Computed values

the reaction Mo(CH2CHCHCH2)3(g) + 3/2 (CH3)2NNH2(g) → Mo(s) + 3/2 CH3NCH2(g) + 21/4 C2H4(g) + 3/2 HCN(g); r2SCAN+rVV10//rev-vdW-DF2 (remark: this method missed its lab check, putting depositions too far uphill); ΔE_rxn (electronic) 3.25 eV; free energy change of the reaction at 200 °C, 1 bar of each gas -2.04 eV; free energy change of the reaction at 300 °C, 1 bar of each gas -3.04 eV; free energy change of the reaction at 400 °C, 1 bar of each gas -4.02 eV
reaction Ti(CH3)Cl3(g) + 7/6 Si3H8(g) → TiSi2(s) + 3/2 SiCl2(g) + 25/6 H2(g) + CH4(g); RPBE//rev-vdW-DF2 (remark: this method missed its lab check, putting depositions too far uphill); ΔE_rxn (electronic) 0.90 eV; free energy change of the reaction at 200 °C, 1 bar of each gas -1.48 eV; free energy change of the reaction at 300 °C, 1 bar of each gas -1.94 eV; free energy change of the reaction at 400 °C, 1 bar of each gas -2.40 eV
reaction Rh(Me-amd)(CO)2(g) + N2H4(g) → Rh(s) + 4 HCN(g) + 2 CO(g) + 9/2 H2(g), Me-amd: N,N'-dimethylacetamidinate; r2SCAN+rVV10//rev-vdW-DF2 (remark: this method missed its lab check, putting depositions too far uphill); ΔE_rxn (electronic) 8.05 eV; free energy change of the reaction at 200 °C, 1 bar of each gas 1.13 eV; free energy change of the reaction at 300 °C, 1 bar of each gas -0.03 eV; free energy change of the reaction at 400 °C, 1 bar of each gas -1.19 eV
reaction Ru(acac)2(CO)2(g) + 4 Al(CH3)2Cl(g) + H2(g) → RuAl2(s) + 2 Al(CH3)Cl2(g) + 2 CH3CCC(CH3)O(g) + 2 CO(g) + 6 CH3(g) + 2 H2O(g), acac: acetylacetonate; rev-vdW-DF2 (remark: this method missed its lab check, putting depositions too far uphill); ΔE_rxn (electronic) 15.08 eV; free energy change of the reaction at 200 °C, 1 bar of each gas 8.51 eV; free energy change of the reaction at 300 °C, 1 bar of each gas 7.29 eV; free energy change of the reaction at 400 °C, 1 bar of each gas 6.08 eV
the reaction Ru(C6H6)(tmm)(g) + 17/6 chd(g) → Ru(s) + 23/6 C6H6(g) + 2 C2H4(g) + 11/6 H2(g), chd: 1,3-cyclohexadiene, tmm: trimethylenemethane; r2SCAN+rVV10//rev-vdW-DF2 (remark: this method missed its lab check, putting depositions too far uphill); ΔE_rxn (electronic) -1.49 eV; free energy change of the reaction at 200 °C, 1 bar of each gas -4.42 eV; free energy change of the reaction at 300 °C, 1 bar of each gas -4.93 eV; free energy change of the reaction at 400 °C, 1 bar of each gas -5.45 eV
reaction 2 Co(CH2CHCH2)(CO)3(g) + 9 AlH3(N(CH3)3)(g) → Co2Al9(s) + 9 N(CH3)3(g) + 2 CH3CHCH2(g) + 6 CO(g) + 25/2 H2(g); r2SCAN+rVV10//rev-vdW-DF2 (remark: this method missed its lab check, putting depositions too far uphill); ΔE_rxn (electronic) 1.08 eV; free energy change of the reaction at 200 °C, 1 bar of each gas -10.72 eV; free energy change of the reaction at 300 °C, 1 bar of each gas -13.01 eV; free energy change of the reaction at 400 °C, 1 bar of each gas -15.31 eV
reaction Ni(tmeda)Cl2(g) + 3 SiH3N(CH3)2(g) → NiSi2(s) + tmeda(g) + 3 HN(CH3)2(g) + SiCl2(g) + 3 H2(g), tmeda: tetramethylethylenediamine; RPBE//rev-vdW-DF2 (remark: this method missed its lab check, putting depositions too far uphill); ΔE_rxn (electronic) -0.54 eV; free energy change of the reaction at 200 °C, 1 bar of each gas -3.11 eV; free energy change of the reaction at 300 °C, 1 bar of each gas -3.63 eV; free energy change of the reaction at 400 °C, 1 bar of each gas -4.15 eV
the reaction Mo(N(CH3)2)4(g) + 4 SiH2I2(g) → MoSi2(s) + 2 SiI4(g) + 4 CH3NCH2(g) + 6 H2(g); rev-vdW-DF2 (remark: this method missed its lab check, putting depositions too far uphill); ΔE_rxn (electronic) 1.42 eV; free energy change of the reaction at 200 °C, 1 bar of each gas -3.42 eV; free energy change of the reaction at 300 °C, 1 bar of each gas -4.26 eV; free energy change of the reaction at 400 °C, 1 bar of each gas -5.12 eV
reaction 1/2 [RuF5]2(g) + 9/8 Si2H6(g) → RuSi(s) + 5/4 SiF4(g) + 27/8 H2(g); rev-vdW-DF2 (remark: this method missed its lab check, putting depositions too far uphill); ΔE_rxn (electronic) -11.43 eV; free energy change of the reaction at 200 °C, 1 bar of each gas -13.02 eV; free energy change of the reaction at 300 °C, 1 bar of each gas -13.32 eV; free energy change of the reaction at 400 °C, 1 bar of each gas -13.62 eV
reaction Ir(CH2CHCH2)3(g) + 1/2 [Al(N(CH3)2)3]2(g) → IrAl(s) + 3 CH3CHCH2(g) + 3 HCN(g) + 3 CH4(g); RPBE//rev-vdW-DF2 (remark: this method missed its lab check, putting depositions too far uphill); ΔE_rxn (electronic) -0.91 eV; free energy change of the reaction at 200 °C, 1 bar of each gas -7.34 eV; free energy change of the reaction at 300 °C, 1 bar of each gas -8.55 eV; free energy change of the reaction at 400 °C, 1 bar of each gas -9.75 eV
reaction TaCp(CO)4(g) + 2/3 Si3H8(g) → TaSi2(s) + 5/2 C2H4(g) + 4 CO(g) + 1/6 H2(g); RPBE//rev-vdW-DF2 (remark: this method missed its lab check, putting depositions too far uphill); ΔE_rxn (electronic) 1.45 eV; free energy change of the reaction at 200 °C, 1 bar of each gas -1.88 eV; free energy change of the reaction at 300 °C, 1 bar of each gas -2.58 eV; free energy change of the reaction at 400 °C, 1 bar of each gas -3.26 eV
reaction IrCp(CO)2(g) + 1/2 CH3CH2OH(g) → Ir(s) + CpH(g) + 1/2 CH3CHO(g) + 2 CO(g); RPBE//rev-vdW-DF2 (remark: this method missed its lab check, putting depositions too far uphill); ΔE_rxn (electronic) 1.63 eV; free energy change of the reaction at 200 °C, 1 bar of each gas 0.04 eV; free energy change of the reaction at 300 °C, 1 bar of each gas -0.25 eV; free energy change of the reaction at 400 °C, 1 bar of each gas -0.54 eV
the reaction Cu(hfac)2(g) + 8/3 Al(CH3)3(g) → CuAl2(s) + 2/3 Al(hfac)(CH3)2(g) + 4/3 CF2CCHCCF(g) + 8/3 CO(g) + 4 CH4(g) + 4 HF(g), hfac: hexafluoroacetylacetonate; r2SCAN+rVV10//rev-vdW-DF2 (remark: this method missed its lab check, putting depositions too far uphill); ΔE_rxn (electronic) 5.10 eV; free energy change of the reaction at 200 °C, 1 bar of each gas -1.33 eV; free energy change of the reaction at 300 °C, 1 bar of each gas -2.58 eV; free energy change of the reaction at 400 °C, 1 bar of each gas -3.82 eV
reaction 7/6 Al(CH3)3(g) + TiI4(g) → TiAl(s) + 1/6 AlI3(g) + 7/2 CH3I(g); optB88-vdW//rev-vdW-DF2 (remark: this method missed its lab check, putting depositions too far uphill); ΔE_rxn (electronic) 3.50 eV; free energy change of the reaction at 200 °C, 1 bar of each gas 2.90 eV; free energy change of the reaction at 300 °C, 1 bar of each gas 2.78 eV; free energy change of the reaction at 400 °C, 1 bar of each gas 2.65 eV
the reaction 2 NiCp2(g) + 1/2 Si2Cl6(g) + 7/2 H2(g) → Ni2Si(s) + 4 CpH(g) + 3 HCl(g); r2SCAN+rVV10//rev-vdW-DF2 (remark: this method missed its lab check, putting depositions too far uphill); ΔE_rxn (electronic) -0.41 eV; free energy change of the reaction at 200 °C, 1 bar of each gas -1.11 eV; free energy change of the reaction at 300 °C, 1 bar of each gas -1.32 eV; free energy change of the reaction at 400 °C, 1 bar of each gas -1.50 eV
reaction 6 Al(CH3CH(CH2)CH3)3(g) + 1/2 [ScBr3]2(g) → Al3Sc(s) + 3 Al(CH3CH(CH2)CH3)2Br(g) + 12 CH3C(CH2)CH3(g) + 6 H2(g); r2SCAN+rVV10//rev-vdW-DF2 (remark: this method missed its lab check, putting depositions too far uphill); ΔE_rxn (electronic) 9.32 eV; free energy change of the reaction at 200 °C, 1 bar of each gas -2.62 eV; free energy change of the reaction at 300 °C, 1 bar of each gas -4.74 eV; free energy change of the reaction at 400 °C, 1 bar of each gas -6.88 eV
reaction NbCp(CO)4(g) + 2 SiH3N(CH3)2(g) → NbSi2(s) + 2 CH3NCH2(g) + 5/3 CH3CCH(g) + 4 CO(g) + 19/6 H2(g); r2SCAN+rVV10//rev-vdW-DF2 (remark: this method missed its lab check, putting depositions too far uphill); ΔE_rxn (electronic) 7.62 eV; free energy change of the reaction at 200 °C, 1 bar of each gas 1.74 eV; free energy change of the reaction at 300 °C, 1 bar of each gas 0.65 eV; free energy change of the reaction at 400 °C, 1 bar of each gas -0.43 eV
reaction NiCp2(g) + 1/2 Si2H6(g) → NiSi(s) + 2 CpH(g) + 1/2 H2(g); r2SCAN+rVV10//rev-vdW-DF2 (remark: this method missed its lab check, putting depositions too far uphill); ΔE_rxn (electronic) -1.75 eV; free energy change of the reaction at 200 °C, 1 bar of each gas -2.22 eV; free energy change of the reaction at 300 °C, 1 bar of each gas -2.34 eV; free energy change of the reaction at 400 °C, 1 bar of each gas -2.45 eV
reaction Ti(N(CH3)2)3Cp(g) + 2 [Al(N(CH3)2)3]2(g) → Al3Ti(s) + AlCp(g) + 15 CH3NCH2(g) + 15/2 H2(g); rev-vdW-DF2 (remark: this method missed its lab check, putting depositions too far uphill); ΔE_rxn (electronic) 26.25 eV; free energy change of the reaction at 200 °C, 1 bar of each gas 8.25 eV; free energy change of the reaction at 300 °C, 1 bar of each gas 5.10 eV; free energy change of the reaction at 400 °C, 1 bar of each gas 1.93 eV
reaction 4/3 NiAl(s) + Al(CH3)2Cl(g) → 2/3 Ni2Al3(s) + 1/3 AlCl3(s) + 1/2 C(s) + 3/2 CH4(g); RPBE//rev-vdW-DF2 (remark: this method missed its lab check, putting depositions too far uphill); ΔE_rxn (electronic) -0.90 eV; free energy change of the reaction at 200 °C, 1 bar of each gas -0.70 eV; free energy change of the reaction at 300 °C, 1 bar of each gas -0.67 eV; free energy change of the reaction at 400 °C, 1 bar of each gas -0.63 eV
the reaction Co(CH2CHCH2)(CO)3(g) + Si2H6(g) → CoSi2(s) + 1/2 C2H4(g) + C2H2(g) + 3 CO(g) + 7/2 H2(g); r2SCAN+rVV10//rev-vdW-DF2 (remark: this method missed its lab check, putting depositions too far uphill); ΔE_rxn (electronic) 3.26 eV; free energy change of the reaction at 200 °C, 1 bar of each gas -0.83 eV; free energy change of the reaction at 300 °C, 1 bar of each gas -1.59 eV; free energy change of the reaction at 400 °C, 1 bar of each gas -2.34 eV
the reaction Co(iPr-dad)2(g) + SiH3CH3(g) → CoSi(s) + 2 CH3CH(CH3)NCCHNC(CH3)CH3(g) + 1/2 C2H4(g) + 4 H2(g), iPr-dad: 1,4-diisopropyl-1,4-diazabutadiene; rev-vdW-DF2 (remark: this method missed its lab check, putting depositions too far uphill); ΔE_rxn (electronic) 3.21 eV; free energy change of the reaction at 200 °C, 1 bar of each gas -0.65 eV; free energy change of the reaction at 300 °C, 1 bar of each gas -1.31 eV; free energy change of the reaction at 400 °C, 1 bar of each gas -1.98 eV
reaction Rh(acac)3(g) + Al(CH3)3(g) → RhAl(s) + 6 C2H4(g) + 6 CO(g) + 3 H2(g), acac: acetylacetonate; rev-vdW-DF2 (remark: this method missed its lab check, putting depositions too far uphill); ΔE_rxn (electronic) 9.77 eV; free energy change of the reaction at 200 °C, 1 bar of each gas -0.72 eV; free energy change of the reaction at 300 °C, 1 bar of each gas -2.63 eV; free energy change of the reaction at 400 °C, 1 bar of each gas -4.51 eV
reaction WO2Cl2(g) + 5 SiH3N(CH3)2(g) → WSi2(s) + 5 CH3NCH2(g) + SiCl2(g) + 2 SiO(g) + 10 H2(g); rev-vdW-DF2 (remark: this method missed its lab check, putting depositions too far uphill); ΔE_rxn (electronic) 9.27 eV; free energy change of the reaction at 200 °C, 1 bar of each gas 0.77 eV; free energy change of the reaction at 300 °C, 1 bar of each gas -0.73 eV; free energy change of the reaction at 400 °C, 1 bar of each gas -2.25 eV
reaction Ni(PF3)4(g) + Al(C2H5)3(g) → NiAl(s) + 4 PF3(g) + 3 C2H4(g) + 3/2 H2(g); r2SCAN+rVV10//rev-vdW-DF2 (remark: this method missed its lab check, putting depositions too far uphill); ΔE_rxn (electronic) 4.28 eV; free energy change of the reaction at 200 °C, 1 bar of each gas -0.77 eV; free energy change of the reaction at 300 °C, 1 bar of each gas -1.68 eV; free energy change of the reaction at 400 °C, 1 bar of each gas -2.57 eV
the reaction 3/2 RuSi(s) + Ru(dmbd)(CO)3(g) → 3/2 SiO2(s) + 5/2 Ru(s) + 13/2 C(s) + 5/2 CH4(g), dmbd: 2,3-dimethylbutadiene; RPBE//rev-vdW-DF2 (remark: this method missed its lab check, putting depositions too far uphill); ΔE_rxn (electronic) -6.71 eV; free energy change of the reaction at 200 °C, 1 bar of each gas -6.89 eV; free energy change of the reaction at 300 °C, 1 bar of each gas -6.92 eV; free energy change of the reaction at 400 °C, 1 bar of each gas -6.93 eV
reaction 10/3 RhAl(s) + Rh(Me-amd)(CO)2(g) → 2/3 Al2O3(s) + 2 AlN(s) + 13/3 Rh(s) + 15/4 C(s) + 9/4 CH4(g), Me-amd: N,N'-dimethylacetamidinate; optB88-vdW//rev-vdW-DF2 (remark: this method missed its lab check, putting depositions too far uphill); ΔE_rxn (electronic) -9.51 eV; free energy change of the reaction at 200 °C, 1 bar of each gas -9.48 eV; free energy change of the reaction at 300 °C, 1 bar of each gas -9.44 eV; free energy change of the reaction at 400 °C, 1 bar of each gas -9.39 eV